{"formula": "Ge7Si4Sn3", "sg": "#160", "case": "R3m order with 14% unlike pairs", "xc": "LAK", "energy measured from that of the R3m ordering with an unlike-pair fraction of 29% [meV per atom]": -1.204}
{"formula": "AgAl6RhRu2", "sg": "#38", "xc": "HSE06", "volume per atom [Å3/atom]": 14.0}
{"formula": "Al5Co2Ir2Ni", "sg": "#12", "xc": "PET-OMat-S (machine-learned potential)", "frequency of the lowest Γ-point optical mode (negative values denote imaginary frequencies) [cm-1]": 125.8}
{"formula": "GaIn6P2Sb5", "sg": "#160", "case": "on the lattice of In6GaAs2Sb5", "xc": "r²SCAN", "calculated electronic band gap [eV]": 0.00}
{"formula": "Ti6NbAl5", "sg": "P2/m", "case": "+4.5% shear strain between [100] and [010]", "xc": "TM", "calculated electronic band gap [eV]": 0.00}
{"formula": "TiNb3S8", "sg": "P-3m1", "case": "-3% biaxial strain in the (0001) plane", "xc": "rev-vdW-DF2", "near-Fermi-level density of states (DOS, window half-width ≈ 0.4 eV) [states/eV per atom]": 0.447, "strain-induced change in total energy [meV per atom]": 23.14, "mean biaxial stress (tension positive) [GPa]": -6.487}
{"formula": "MgPb3S2SeTe", "sg": "#107", "case": "+0.8% uniaxial strain along [110]", "xc": "GGA-PBEsol", "volume per atom [Å3/atom]": 27.2}
{"formula": "CdMgSe2", "sg": "#38", "xc": "r²SCAN", "electron effective mass m* [mₑ]": 0.19}
{"formula": "YLu5Ru4Ni2", "sg": "I4/mmm", "xc": "SCAN+rVV10", "calculated electronic band gap [eV]": 0.00}
{"formula": "Fe4PdPt3", "sg": "#47", "xc": "r²SCAN", "near-Fermi-level density of states (DOS, window half-width ≈ 0.2 eV) [states/eV per atom]": 0.611, "spin polarization near E_F [%]": -55.56, "VRH shear modulus G [GPa]": 84.54, "E_VRH [GPa]": 223.2, "largest atomic spin magnetic moment [Bohr magnetons]": 3.290, "Poisson's ratio (Voigt–Reuss–Hill average)": 0.320}
{"formula": "SnIn4Te7", "sg": "P-3m1", "xc": "HSE06", "remark": "doubtful: it includes the strain energy of another functional's geometry", "formation energy [eV/atom]": -0.33}
{"formula": "O6ScSr2Ta", "sg": "#123", "xc": "SevenNet-0 (machine-learned potential)", "frequency of the lowest Γ-point optical mode (negative values denote imaginary frequencies) [cm-1]": -69.42}
{"formula": "IrMn2", "sg": "#12", "case": "at 3 GPa", "xc": "MACE-MPA-0 (machine-learned potential)", "volume per atom [Å3/atom]": 12.1}
{"formula": "AgCuHgSnTe4", "sg": "#82", "xc": "SevenNet-0 (machine-learned potential)", "VRH shear modulus G [GPa]": 8.74, "E_VRH [GPa]": 24.46, "C11 [GPa]": 49.28, "C12 [GPa]": 37.63, "C13 [GPa]": 36.26, "C33 [GPa]": 45.35}
{"formula": "Br3Cd3Sb", "sg": "#6", "xc": "r2SCAN+D3(BJ)", "electron effective mass m* [mₑ]": 0.19}
{"formula": "GaAl5P6", "sg": "P31m", "case": "+1% uniaxial strain along [11-20]", "xc": "GFN1-xTB (tight binding)", "strain-induced change in total energy [meV per atom]": 0.692, "uniaxial stress (+ tensile, − compressive) [GPa]": 0.999}